Computed values

rev-vdW-DF2 gives Cl* on Pd(100) (most favorable site, 1.6 Cl atoms nm⁻²) a largest displacement of a host atom of 0.07 Å and a strain energy of the host lattice of 0.07 eV.
rev-vdW-DF2 predicts that hydrogen interstitial in the subsurface region of Cu(100) (H areal density 1.7 nm⁻², energetically preferred site in the top 2.15 Å of the solid) has a largest displacement of a host atom of 0.11 Å and a strain energy of the host lattice of 0.07 eV.
rev-vdW-DF2 predicts that atomic C on the Si-terminated tetragonal WSi2(112) surface (most favorable site, 1.2 C atoms nm⁻²) has a largest displacement of a host atom of 0.30 Å and a strain energy of the host lattice of 0.40 eV.
rev-vdW-DF2 gives H at a subsurface interstitial site of Al-terminated RuAl(100) (H areal density 1.4 nm⁻², energetically preferred site in the top 2.15 Å of the solid) (remark: has an imaginary mode, so a lower structure may lie near) a largest displacement of a host atom of 0.25 Å and a strain energy of the host lattice of 0.24 eV.
rev-vdW-DF2 predicts that the H adatom on the Si-terminated Mo3Si(110) surface (most favorable site, 1.5 H atoms nm⁻²) has a largest displacement of a host atom of 0.15 Å and a strain energy of the host lattice of 0.13 eV.
rev-vdW-DF2 predicts that Cl(ads) on the (Ni,Si)-terminated (010) face of NiSi (axes b < a < c, 1.7 Cl atoms/nm², most stable site) has a largest displacement of a host atom of 0.09 Å and a strain energy of the host lattice of 0.07 eV.
rev-vdW-DF2 predicts that hydrogen interstitial in the subsurface region of Ir(111) (weakest-bound of 9 H_ads per cell (15.5 nm⁻²) taken to its lowest-energy site with depth between 2.15 and 4.3 Å, the rest remaining H_ads) has a largest displacement of a host atom (in the cell, from all its H atoms together) of 0.12 Å and a strain energy of the host lattice (in the cell, from all its H atoms together) of 0.37 eV.
rev-vdW-DF2 predicts that the O adatom on the Si-terminated TaSi2(10-12) surface (adsorbate density 4.9 O nm⁻² (5/cell), lowest-energy position of the weakest-bound atom, remaining adsorbates on the surface) has a largest displacement of a host atom (in the cell, from all its O atoms together) of 0.89 Å and a strain energy of the host lattice (in the cell, from all its O atoms together) of 2.54 eV.
rev-vdW-DF2 predicts that sulfur interstitial in the subsurface region of Al(111) (S areal density 2.0 nm⁻², energetically preferred site in the top 2.15 Å of the solid) (remark: a host atom moved far off its site) has a largest displacement of a host atom of 1.29 Å and a strain energy of the host lattice of 1.38 eV.
rev-vdW-DF2 predicts that N at a subsurface interstitial site of Al-terminated θ-CuAl2(001) (N adlayer at 5.5 at./nm² (4 at./cell), most weakly held atom buried at its energetically preferred site no more than 2.15 Å down, rest of the layer still on the surface) (remark: a whole plane shifted sideways, so it may depend on the slab's size) has a largest displacement of a host atom (in the cell, from all its N atoms together) of 0.91 Å and a strain energy of the host lattice (in the cell, from all its N atoms together) of 1.93 eV.
rev-vdW-DF2 gives atomic B on the Si-terminated tetragonal MoSi2(112) surface (most favorable site, 1.2 B atoms nm⁻²) a largest displacement of a host atom of 0.79 Å and a strain energy of the host lattice of 0.87 eV.
rev-vdW-DF2 gives the transition-state structure for C diffusing into the Rh(111) slab (1.8 × 10¹⁴ C atoms/cm², between the preferred subsurface site in the top 2.15 Å and the preferred site 2.15–4.3 Å deep) a largest displacement of a host atom of 0.26 Å and a strain energy of the host lattice of 1.39 eV.